Formula  Space group  Case  Functional  Remark  CBM depth below vacuum [eV]
Ba2AuCuAs2 (barium gold copper arsenide)  P-6m2, No. 187  (11-20) facet, 6.6-Å-thick slab  hybrid DFT (HSE06)  -  3.17
Cs5HF4(110) surface  I4/m, No. 87  13.4-Å-thick slab  optPBE-vdW  -  1.46
Cu2SnSSe2(110) surface  Cmc21, No. 36  17.6-Å-thick slab  HISS  -  4.84
ScI3 (scandium iodide)  R-3, No. 148  isolated sheet, N = 2 layers  vdW-DF2  -  4.42
ordered In0.5Ga0.5Te  P-3m1, No. 164  isolated sheet, N = 2 layers  rVV10  -  4.50
CsScS2  R3m  (11-20) surface, 13.4 Å film  DFT-LDA  -  2.28
BaSrPBr(11-20) surface  R3m, No. 160  6.8-Å-thick slab  MS0  -  1.95
LaCu2InO4  P-3m1  (11-20) surface, 9.0 Å film  hybrid DFT (HSE06)  -  2.89
ScAgP2Se6  P-31c, No. 163  isolated sheet, N = 4 layers  HISS  doubtful: the cell may not be fully relaxed  3.72
Sr2ZnPBi(010) surface  P21/m, No. 11  8.9-Å-thick slab  hybrid DFT (HSE06)  -  3.03
LaYCrN4  P21/m  (110) surface, 7.6 Å film  DFT (PBEsol)  -  2.46
Ga2PBi(110) surface  I-42d, No. 122  8.3-Å-thick slab  WC  -  3.86
CdBr2 (cadmium bromide)  R-3m, No. 166  isolated sheet, N = 2 layers  r²SCAN+D3(BJ)  -  3.83
Sc6ReO12  R-3  (11-20) surface, 9.2 Å film  DFT (r2SCAN)  -  2.29
HgSe (mercury selenide)  Pmmn, No. 59  (001) facet, 6.4-Å-thick slab  PBEsol+D3  -  4.46
SrTeO4(010) surface  P2/c, No. 13  18.1-Å-thick slab  r²SCAN+rVV10  -  3.31